Simulation summary

| compound | space group | theory | result |
|---|---|---|---|
| PbO | Pnma | r2SCAN+rVV10 | electron occupation of the 6s subshell per lead atom 1.7; barycentre of the filled part of the Pb 6s band referenced to the valence band edge Ev -5.99 eV; electron occupation of the 6p subshell per lead atom 1.2; barycentre of the filled part of the Pb 6p band referenced to the valence band edge Ev -2.64 eV; electron occupation of the 2p subshell per oxygen atom 4.9; barycentre of the filled part of the O 2p band referenced to the valence band edge Ev -2.28 eV |
| Eu2Os3B5 | C2 | DFT (r2SCAN) | electron occupation of the 2p subshell per boron atom 2.4; DOS-weighted average of E − EF over occupied B 2p states -4.52 eV |
| LiUCl4 | I4_1/a | r2SCAN+U | electron occupation of the 6d subshell per uranium atom 1.6; electron occupation of the 5f subshell per uranium atom 3.2; barycentre of the filled part of the U 5f band referenced to the valence band edge Ev -0.17 eV; electron occupation of the 3p subshell per chlorine atom 5.5; barycentre of the filled part of the Cl 3p band referenced to the valence band edge Ev -4.07 eV |
| Sr2Au4Sn3Sb | P-4m2 | DFT (r2SCAN) | electron occupation of the 5d subshell per gold atom 9.7; DOS-weighted average of E − EF over occupied Au 5d states -4.98 eV; electron occupation of the 5s subshell per tin atom 1.7; DOS-weighted average of E − EF over occupied Sn 5s states -7.41 eV; electron occupation of the 5p subshell per tin atom 3.2; DOS-weighted average of E − EF over occupied Sn 5p states -3.00 eV |
| Fe2Ni3Pt3 | Pmmm | DFT (r2SCAN) | electron occupation of the 3d subshell per iron atom 6.4; DOS-weighted average of E − EF over occupied Fe 3d states -4.02 eV; electron occupation of the 3d subshell per nickel atom 8.8; DOS-weighted average of E − EF over occupied Ni 3d states -2.27 eV; electron occupation of the 5d subshell per platinum atom 9.0; DOS-weighted average of E − EF over occupied Pt 5d states -3.98 eV |
| GaUBr5 | C2/c | r2SCAN+U | electron occupation of the 4p subshell per bromine atom 5.2; barycentre of the filled part of the Br 4p band referenced to the valence band edge Ev -1.97 eV |
| Mn2FeSnN | P4/mmm | DFT (r2SCAN) | electron occupation of the 3d subshell per manganese atom 5.6; DOS-weighted average of E − EF over occupied Mn 3d states -3.09 eV; electron occupation of the 3d subshell per iron atom 6.6; DOS-weighted average of E − EF over occupied Fe 3d states -2.92 eV; electron occupation of the 5s subshell per tin atom 1.5; DOS-weighted average of E − EF over occupied Sn 5s states -8.54 eV |
| WPt6Ag | P4/mmm | DFT (r2SCAN) | electron occupation of the 5d subshell per tungsten atom 4.7; DOS-weighted average of E − EF over occupied W 5d states -4.10 eV; electron occupation of the 5d subshell per platinum atom 8.9; DOS-weighted average of E − EF over occupied Pt 5d states -3.61 eV; electron occupation of the 4d subshell per silver atom 9.8; DOS-weighted average of E − EF over occupied Ag 4d states -4.31 eV |
| La2RhAuGa | P2_1/m | DFT (r2SCAN) | electron occupation of the 5d subshell per gold atom 9.5; DOS-weighted average of E − EF over occupied Au 5d states -4.92 eV; electron occupation of the 4s subshell per gallium atom 1.3; DOS-weighted average of E − EF over occupied Ga 4s states -6.28 eV; electron occupation of the 4p subshell per gallium atom 2.1; DOS-weighted average of E − EF over occupied Ga 4p states -2.63 eV |
| Ag2ScGaSe4 | I-4 | r2SCAN+rVV10 | electron occupation of the 4d subshell per silver atom 9.8; barycentre of the filled part of the Ag 4d band referenced to the valence band edge Ev -2.89 eV; electron occupation of the 3d subshell per scandium atom 1.6; barycentre of the filled part of the Sc 3d band referenced to the valence band edge Ev -1.88 eV; electron occupation of the 4s subshell per gallium atom 1.0; barycentre of the filled part of the Ga 4s band referenced to the valence band edge Ev -7.38 eV |
| U3TiGe5 | P6_3/mcm | DFT (r2SCAN) | electron occupation of the 6d subshell per uranium atom 2.9; DOS-weighted average of E − EF over occupied U 6d states -3.21 eV; electron occupation of the 5f subshell per uranium atom 2.9; DOS-weighted average of E − EF over occupied U 5f states -0.76 eV; electron occupation of the 3d subshell per titanium atom 2.9; DOS-weighted average of E − EF over occupied Ti 3d states -1.62 eV |
| Ag2TeO4 (silver tellurate) | C2/c | DFT (r2SCAN) | electron occupation of the 2p subshell per oxygen atom 5.0; barycentre of the filled part of the O 2p band referenced to the valence band edge Ev -3.85 eV |
| eta8-Cu5Sn4 | - | DFT (r2SCAN) | electron occupation of the 3d subshell per copper atom 9.7; DOS-weighted average of E − EF over occupied Cu 3d states -3.62 eV; electron occupation of the 5s subshell per tin atom 1.6; DOS-weighted average of E − EF over occupied Sn 5s states -7.43 eV; electron occupation of the 5p subshell per tin atom 2.9; DOS-weighted average of E − EF over occupied Sn 5p states -3.60 eV |
| Ti3BBi | Cmcm | DFT (r2SCAN) | electron occupation of the 6p subshell per bismuth atom 3.7; DOS-weighted average of E − EF over occupied Bi 6p states -3.58 eV |
| Cs2CaCdBi2 | P-4m2 | r2SCAN+rVV10 | electron occupation of the 5p subshell per cesium atom 6.0; barycentre of the filled part of the Cs 5p band referenced to the valence band edge Ev -9.44 eV; electron occupation of the 4d subshell per cadmium atom 10; barycentre of the filled part of the Cd 4d band referenced to the valence band edge Ev -8.36 eV; electron occupation of the 6s subshell per bismuth atom 1.8; barycentre of the filled part of the Bi 6s band referenced to the valence band edge Ev -9.83 eV |
| ordered W0.5Mo0.5TeSe | P3m1 | r2SCAN+rVV10 | electron occupation of the 5p subshell per tellurium atom 4.1; barycentre of the filled part of the Te 5p band referenced to the valence band edge Ev -3.27 eV; electron occupation of the 4p subshell per selenium atom 4.2; barycentre of the filled part of the Se 4p band referenced to the valence band edge Ev -3.90 eV |
| SnGe2Se3 | P2_1/m | r2SCAN+rVV10 | electron occupation of the 4p subshell per selenium atom 4.4; barycentre of the filled part of the Se 4p band referenced to the valence band edge Ev -3.31 eV |
| TbZn2 | Imma | DFT (r2SCAN) | electron occupation of the 5d subshell per terbium atom 2.7; DOS-weighted average of E − EF over occupied Tb 5d states -1.89 eV; electron occupation of the 3d subshell per zinc atom 9.9; DOS-weighted average of E − EF over occupied Zn 3d states -7.22 eV |
| ZrCuSi | P4/nmm | DFT (r2SCAN) | electron occupation of the 4d subshell per zirconium atom 3.2; DOS-weighted average of E − EF over occupied Zr 4d states -2.11 eV; electron occupation of the 3d subshell per copper atom 9.7; DOS-weighted average of E − EF over occupied Cu 3d states -3.76 eV; electron occupation of the 3p subshell per silicon atom 3.3; DOS-weighted average of E − EF over occupied Si 3p states -3.27 eV |
| La5AgAl4 | P4/mmm | DFT (r2SCAN) | electron occupation of the 5d subshell per lanthanum atom 2.3; DOS-weighted average of E − EF over occupied La 5d states -1.82 eV; electron occupation of the 4f subshell per lanthanum atom 0.1; DOS-weighted average of E − EF over occupied La 4f states -1.05 eV; electron occupation of the 4d subshell per silver atom 9.8; DOS-weighted average of E − EF over occupied Ag 4d states -4.92 eV |
| Ag2Ga6Al | P-6m2 | DFT (r2SCAN) | electron occupation of the 3p subshell per aluminum atom 1.9; DOS-weighted average of E − EF over occupied Al 3p states -4.60 eV |
| Zr6ZnSn | Pm-3 | DFT (r2SCAN) | electron occupation of the 4d subshell per zirconium atom 3.2; DOS-weighted average of E − EF over occupied Zr 4d states -1.49 eV; electron occupation of the 3d subshell per zinc atom 9.9; DOS-weighted average of E − EF over occupied Zn 3d states -6.98 eV; electron occupation of the 5s subshell per tin atom 1.3; DOS-weighted average of E − EF over occupied Sn 5s states -8.33 eV |
| Li2U3V2O15 | I41/amd | DFT (r2SCAN) | electron occupation of the 6d subshell per uranium atom 1.6; barycentre of the filled part of the U 6d band referenced to the valence band edge Ev -2.98 eV; electron occupation of the 5f subshell per uranium atom 2.6; barycentre of the filled part of the U 5f band referenced to the valence band edge Ev -1.58 eV; electron occupation of the 3d subshell per vanadium atom 2.9; barycentre of the filled part of the V 3d band referenced to the valence band edge Ev -3.15 eV |
| Na3Ba2B6O12F | P63/m | DFT (r2SCAN) | electron occupation of the 2p subshell per fluorine atom 5.8; barycentre of the filled part of the F 2p band referenced to the valence band edge Ev -2.19 eV |
| defect chalcopyrite cadmium thiogallate | - | DFT (r2SCAN) | electron occupation of the 4d subshell per cadmium atom 10; barycentre of the filled part of the Cd 4d band referenced to the valence band edge Ev -7.43 eV; electron occupation of the 4s subshell per gallium atom 1.0; barycentre of the filled part of the Ga 4s band referenced to the valence band edge Ev -7.25 eV; electron occupation of the 4p subshell per gallium atom 1.7; electron occupation of the 3p subshell per sulfur atom 4.7 |
| ScNiZn3 | Pm-3m | DFT (r2SCAN) | electron occupation of the 3d subshell per scandium atom 2.3; DOS-weighted average of E − EF over occupied Sc 3d states -1.78 eV; electron occupation of the 3d subshell per nickel atom 9.0; DOS-weighted average of E − EF over occupied Ni 3d states -1.69 eV; electron occupation of the 3d subshell per zinc atom 10; DOS-weighted average of E − EF over occupied Zn 3d states -7.23 eV |
| Cu5Zn2 | C2/c | DFT (r2SCAN) | electron occupation of the 3d subshell per copper atom 9.8; DOS-weighted average of E − EF over occupied Cu 3d states -3.19 eV; electron occupation of the 3d subshell per zinc atom 10; DOS-weighted average of E − EF over occupied Zn 3d states -7.74 eV |
| Mg(ClO2)2·6H2O | P4_2/nmc | r2SCAN+rVV10 | electron occupation of the 1s subshell per hydrogen atom 0.3; barycentre of the filled part of the H 1s band referenced to the valence band edge Ev -7.90 eV; electron occupation of the 3p subshell per chlorine atom 3.6; barycentre of the filled part of the Cl 3p band referenced to the valence band edge Ev -5.39 eV; electron occupation of the 2p subshell per oxygen atom 4.9; barycentre of the filled part of the O 2p band referenced to the valence band edge Ev -4.17 eV |
| K3LaU2Se6 | C2/m | r2SCAN+rVV10 | electron occupation of the 5f subshell per uranium atom 3.2; barycentre of the filled part of the U 5f band referenced to the valence band edge Ev -0.29 eV; electron occupation of the 4p subshell per selenium atom 4.8; barycentre of the filled part of the Se 4p band referenced to the valence band edge Ev -3.25 eV |
| RuCu4Zn5 | Pmmm | DFT (r2SCAN) | electron occupation of the 4d subshell per ruthenium atom 7.8; DOS-weighted average of E − EF over occupied Ru 4d states -2.14 eV; electron occupation of the 3d subshell per copper atom 9.8; DOS-weighted average of E − EF over occupied Cu 3d states -3.40 eV; electron occupation of the 3d subshell per zinc atom 10; DOS-weighted average of E − EF over occupied Zn 3d states -7.62 eV |
| Sr2GaSnSe5 | Cmc2_1 | r2SCAN+rVV10 | electron occupation of the 4s subshell per gallium atom 1.1; DOS-weighted average of E − EF over occupied Ga 4s states -7.73 eV; electron occupation of the 4p subshell per gallium atom 1.8; electron occupation of the 5s subshell per tin atom 1.6; DOS-weighted average of E − EF over occupied Sn 5s states -6.39 eV; electron occupation of the 5p subshell per tin atom 1.9 |
| Sc3Fe7Al2 | R-3m | DFT (r2SCAN) | electron occupation of the 3d subshell per scandium atom 1.9; DOS-weighted average of E − EF over occupied Sc 3d states -1.55 eV; electron occupation of the 3d subshell per iron atom 6.8; DOS-weighted average of E − EF over occupied Fe 3d states -2.20 eV; electron occupation of the 3p subshell per aluminum atom 2.6; DOS-weighted average of E − EF over occupied Al 3p states -3.20 eV |